r2SCAN+U, scaled to measurement predicts that ZnBe2S3 (space group Cmc21, orthorhombic) has a Mn²⁺ emission energy (r2SCAN+U) of 2.17 eV.